Calculated properties

| Formula | Space group | Functional | Average volume per atom [Å³/atom] |
|---|---|---|---|
| Co2CaAs2 | I4/mmm | HSE03 | 16.1 |
| AlAgPtRh | F-43m | PET-OMat-S (machine-learned potential) | 15.4 |